DFT results

| Compound | Case | Functional | Remark | Energy of the pre-reaction complex relative to the gas-phase molecule and the bare glass [eV] |
|---|---|---|---|---|
| amorphous SiBCN with 8% H (modelled as Si28B24N54C8H10) | reaction Si-N + H2 → Si-H + H-N of one molecule with one Si-N bond, at one 1.75 Å bond picked as typical, with the attacked Si bonded to 4 N, and the leaving N to 1 B and 2 Si at angles of 109° and 129° to the bond | rev-vdW-DF2 on r2SCAN+rVV10 geometries | not checked against measurements; the glass is a bond-switching model; this glass's gap and easiest reactions may be those of defects | 0.39 |
| hydrogenated amorphous silicon carbonitride (SiCN:H) with 39% H (modelled as Si36N22C28H54) | reaction Si-CH3 + H2O → Si-OH + CH4 of one molecule with one Si-CH3 bond, at one 1.87 Å bond picked as typical, with the attacked Si bonded to 2 N and 2 C, and the leaving C to 3 H and 1 Si at angles of 110°, 111° and 113° to the bond | PBE0-D3(BJ) on r2SCAN+rVV10 geometries | not checked against measurements; the glass is a bond-switching model | -0.64 |
| amorphous phase of SiO2 | reaction Si-O + H2O → Si-OH + H-O of one molecule with one Si-O bond, at one 1.65 Å bond picked for a low product, with the attacked Si bonded to 4 O, and the leaving O to 2 Si at an angle of 157° to the bond | PBE0-D3(BJ) on r2SCAN+rVV10 geometries | not checked against measurements; a learned potential made the glass | 0.00 |
| H-free amorphous silicon oxycarbide with 9 at.% C (Si42C10O64 model) | reaction Si-C + H2O → Si-OH + H-C of one molecule with one Si-C bond, at one 1.89 Å bond picked as typical, with the attacked Si bonded to 2 O and 2 C, and the leaving C to 4 Si at angles of 84°, 103° and 112° to the bond | rev-vdW-DF2 on r2SCAN+rVV10 geometries | not checked against measurements; the glass is a bond-switching model | 0.17 |
| amorphous phase of GeO2 | reaction Ge-O + H2O → Ge-OH + H-O of one molecule with one Ge-O bond, at one 1.77 Å bond picked for a low transition state and for a low product, with the attacked Ge bonded to 4 O, and the leaving O to 2 Ge at an angle of 114° to the bond | r2SCAN on r2SCAN+rVV10 geometries | not checked against measurements; a learned potential made the glass | -0.43 |
| borophosphosilicate glass (Si28B6P4O75, B:P:Si = 3:2:14) | reaction Si-O + NH3 → Si-NH2 + H-O of one molecule with one Si-O bond, at one 1.63 Å bond picked for a low transition state, with the attacked Si bonded to 4 O, and the leaving O to 1 P and 1 Si at an angle of 151° to the bond | r2SCAN on r2SCAN+rVV10 geometries | not checked against measurements; the glass is a bond-switching model | -0.30 |
| amorphous phase of Si4O5N2 | reaction Si-O + HF → Si-F + H-O of one molecule with one Si-O bond, at one 1.64 Å bond picked for a low transition state, with the attacked Si bonded to 3 O and 1 N, and the leaving O to 2 Si at an angle of 125° to the bond | rev-vdW-DF2 on r2SCAN+rVV10 geometries | not checked against measurements; a learned potential made the glass | -0.22 |
| hydrogenated amorphous silicon nitride (SiN:H) with 20% H (modelled as Si44N62H26) | reaction Si-H + HBr → Si-Br + H2 of one molecule with one Si-H bond, at one 1.48 Å bond picked for a low product, with the attacked Si bonded to 1 H and 3 N, and the leaving H to 1 Si | r2SCAN+rVV10 | not checked against measurements; the glass is a bond-switching model | -0.72 |
| amorphous SiOCN with 11 at.% H (Si40O40N18C10H14 model) | reaction Si-N + H2O → Si-OH + H-N of one molecule with one Si-N bond, at one 1.76 Å bond picked as typical, with the attacked Si bonded to 2 O and 2 N, and the leaving N to 3 Si at angles of 119° and 124° to the bond | r2SCAN on r2SCAN+rVV10 geometries | not checked against measurements; the glass is a bond-switching model; includes a lasting rearrangement of the glass | -0.45 |
| a-SiO2 (1 OH per 6 Si, Si36O75H6 supercell) | reaction Si-O + HCl → Si-Cl + H-O of one molecule with one Si-O bond, at one 1.59 Å bond picked as typical, with the attacked Si bonded to 4 O, and the leaving O to 2 Si at an angle of 172° to the bond | r2SCAN on r2SCAN+rVV10 geometries | not checked against measurements; the glass is a bond-switching model | 0.40 |
| P-doped silica glass (PSG, atomic P/Si = 1/8, Si32P4O74 supercell) | reaction Si-O + HF → Si-F + H-O of one molecule with one Si-O bond, at one 1.63 Å bond picked for a low product, with the attacked Si bonded to 4 O, and the leaving O to 2 Si at an angle of 156° to the bond | PBE0-D3(BJ) on r2SCAN+rVV10 geometries | not checked against measurements; the glass is a bond-switching model | 0.10 |
| amorphous phase of Sc2O3 | reaction Sc-O + H2O → Sc-OH + H-O of one molecule with one Sc-O bond, at one 2.14 Å bond picked as typical, with the attacked Sc bonded to 6 O, and the leaving O to 4 Sc at angles of 97°, 98° and 118° to the bond | PBE0-D3(BJ) on r2SCAN+rVV10 geometries | not checked against measurements; a learned potential made the glass; other bonds change too; the search is unsure in glasses with a metal | 1.43 |
| organosilicate glass (SiCOH) with CH3/Si = 1/3 (Si30C10O55H30 model) | reaction Si-O + NH3 → Si-NH2 + H-O of one molecule with one Si-O bond, at one 1.63 Å bond picked for a low product, with the attacked Si bonded to 3 O and 1 C, and the leaving O to 2 Si at an angle of 151° to the bond | r2SCAN+rVV10 | not checked against measurements; the glass is a bond-switching model | -0.27 |
| fluorosilicate glass (SiOF) with 7% F (modelled as Si36F8O68) | reaction Si-O + H2O → Si-OH + H-O of one molecule with one Si-O bond, at one 1.63 Å bond picked for a low transition state and for a low product, with the attacked Si bonded to 4 O, and the leaving O to 2 Si at an angle of 123° to the bond | PBE0-D3(BJ) on r2SCAN+rVV10 geometries | not checked against measurements; the glass is a bond-switching model | -0.32 |
| amorphous Si44O66 (SiOₓ, x = 1.5) | reaction Si-Si + NH3 → Si-NH2 + H-Si of one molecule with one Si-Si bond, at one 2.29 Å bond picked as typical, with the attacked Si bonded to 2 O and 2 Si, and the leaving Si to 1 O and 3 Si at angles of 101°, 104° and 110° to the bond | r2SCAN+rVV10 | not checked against measurements; the glass is a bond-switching model | -0.65 |
| amorphous phase of HfAl2O5 | reaction Al-O + H2O → Al-OH + H-O of one molecule with one Al-O bond, at one 1.71 Å bond picked for a low transition state, with the attacked Al bonded to 4 O, and the leaving O to 2 Al and 1 Hf at angles of 123° and 128° to the bond | rev-vdW-DF2 on r2SCAN+rVV10 geometries | not checked against measurements; a learned potential made the glass; other bonds change too; the search is unsure in glasses with a metal | -0.31 |